Simulation summary

## TiSiC2 in #186, +1.5% uniaxial deformation along [0001]
LAK results
atomic volume: 12.1 Å³ per atom